{"compound": "titanium disilicide", "space_group": "No. 63", "system": "vacancy-assisted scandium migration, on the Ti site, paired with a V_Ti, axes a < c < b", "method": "optB86b-vdW on r2SCAN geometries", "remark": "not checked against measurements", "solute–vacancy binding energy (positive = attractive) [eV]": 0.03}
{"compound": "hydroxylated monoclinic HfO2(-111), with 2.3 terminal OH and 2.3 bridging OH per nm², then modified (added HCl: 0.8 per nm²)", "system": "recoil ejection of H2O from the surface, kick along the outward normal to the group H2O as a whole, which has 1 O-Hf bond to the surface and whose O lies 0.59 Å below the highest atom, 1.31 nm² cell at 0 K", "method": "r2SCAN", "remark": "not checked against measurements", "unrelaxed removal energy of neutral H2O (all atoms fixed) [eV]": 1.82}
{"compound": "gas-phase complex formed between TaI5 and (CH3)2NNH2 before protolysis releases HI and leaves Ta(CH3N(CH3)NH)I4", "system": "S = 0", "method": "PW6B95-D3(BJ)//ωB97X-D3(BJ)", "remark": "not checked against measurements", "H(298 K) − ΣH(free reactants, 298 K) [kJ mol⁻¹]": -104.4}
{"compound": "HCOOH/wz-ZnO(10-10) (clean)", "system": "molecularly adsorbed at 0.75 per nm²", "method": "r2SCAN+rVV10", "remark": "at best metastable, as a reacted form is lower in r2SCAN+rVV10", "adsorption-induced deformation energy of the surface [eV]": 1.12, "E_def(adsorbate) [eV]": 1.63, "interaction energy between the deformed adsorbate and the deformed surface [eV]": -3.87, "nonlocal dispersion contribution to the adsorption energy [eV]": -0.25, "change in zero-point energy upon adsorption [eV]": 0.07, "highest harmonic wavenumber of the adsorbate [cm⁻¹]": 3517}
{"compound": "Rh(acac)(CO)2_ad → Rh(CH3C(O)CHC(CH2)O)(CO)2_ad + H_ad on rhodium (211) bearing 5.6 preadsorbed CH3 per nm²", "system": "1.78 nm² cell, acac: acetylacetonate", "method": "optB88-vdW//rev-vdW-DF2", "remark": "the same calculation in rev-vdW-DF2 missed its lab check on clean surfaces' barriers", "transition-state energy relative to the adsorbed reactant [eV]": 0.62, "transition-state energy relative to the gas-phase reactant [eV]": -1.71}
{"compound": "titanium carbide", "space_group": "No. 225", "system": "point defect I_i, lowest-energy site, I kicks out C and occupies its site, I coordinated by 6 Ti and 13 C, host C displaced off-lattice, I referenced to gas-phase I2", "method": "r2SCAN", "remark": "not checked against measurements; the small cell strains the interstitial, raising its energy", "E_sol (no ZPE) [eV]": 9.75, "ZPE-corrected solution energy [eV]": 9.79}
{"compound": "vacuum-separated Hf0.5Zr0.5O2 (001) slab containing 6 cation planes and constructed from the non-centrosymmetric orthorhombic structure (space group Pca2_1)", "system": "P along c, Hf and Zr in alternate planes, 1×2 periodicity, 2 OH⁻ on the positive polar surface and 2 H⁺ on the negative polar surface, doping 1 Ba_Hf and 1 V_O per 53 Å², dopant sites in the top cation layer of the negative polar surface", "method": "r2SCAN on r2SCAN+rVV10 geometries", "remark": "not checked against measurements", "Ba solution energy with rock-salt BaO as the Ba source and monoclinic HfO2 as the sink [eV per Ba]": -2.083}
{"compound": "Mo(CH3)3F3 + Al(CH3)3 → Mo(CH3)4F2 + Al(CH3)2F ligand-exchange transition state in the gas phase", "system": "elementary reaction 2 of 2 in the spin-singlet route", "method": "ωB97X-D3(BJ)", "length of the Mo–F bond that is cleaved in the reaction [Å]": 2.45, "Mo-F MBO (bond broken on reaction)": 0.21, "length of the Al–C bond that is cleaved in the reaction [Å]": 2.73, "Al-C MBO (bond broken on reaction)": 0.13, "r(Mo–C) for the bond made in the reaction [Å]": 2.19, "Mayer bond order of the new Mo–C bond made by the reaction": 1.05}
{"compound": "regular Si-O bond near the SiO2/Si(001) interface", "system": "0.7 Å into the amorphous SiO2 from interface 1, total charge 0, reaction: among the atoms of Si-O + HF, a step that breaks F-H and forms Si-F and O-H", "method": "r2SCAN + harmonic transition-state theory", "remark": "one path at one site in one model; a more direct path may be much lower; the reactants have a lower arrangement; only H's modes are counted; no tunnelling; not checked against measurements", "hydrogen-to-deuterium isotope effect on the forward reaction rate at 125 °C": 2.9, "hydrogen-to-deuterium isotope effect on the forward reaction rate at 400 °C": 2.1}
{"compound": "inverse spinel zinc orthostannate", "space_group": "No. 91", "system": "point defect N_i", "method": "r2SCAN with HSE06 band edges", "remark": "a lower state may be missing; a charge may not be stable; the host's gap may be too narrow", "trap level E_t − E_v (0/-1) [eV]": 3.22, "trap depth E_c − E_t (0/-1) [eV]": 0.05}
{"compound": "tungsten", "space_group": "No. 229", "system": "surface step with line direction [-111] on the (211) plane, not reconstructed, height of one monolayer", "method": "LDA on rescaled PBEsol geometries", "remark": "not checked against measurements; not converged with the slab's thickness or the k-mesh; not resolved from the numerical error", "A in the step energy per length β(w) = β_0 + A/w² (w = terrace width) [meV Å]": -463}
{"compound": "Si(110) with a single fluorine atom chemisorbed on each first-layer silicon atom", "system": "etch step (*Si)SiF3 + H2O(g) → *SiH + SiF3(OH)(g) (H2O breaking the last Si-Si back bond; once the site has reacted with 2 F2), simulation cell of 1.25 nm²", "method": "transition-state theory on HSE06-D3(BJ)//r2SCAN+rVV10 with a CCSD(T) cluster correction", "remark": "r2SCAN+rVV10 missed its lab check on barriers", "log₁₀ of the barrier-crossing rate (s⁻¹ per free site) from the gas phase at 25 °C and 1 Torr": -13.3, "log₁₀ of the barrier-crossing rate (s⁻¹ per free site) from the gas phase at 250 °C and 1 Torr": -7.2, "log₁₀ of the barrier-crossing rate (s⁻¹ per free site) from the gas phase at 600 °C and 1 Torr": -3.8, "log10 of the forward rate constant (s⁻¹) at 25 °C, starting from the adsorbed reactant": -7.5, "log10 of the forward rate constant (s⁻¹) at 250 °C, starting from the adsorbed reactant": -0.4}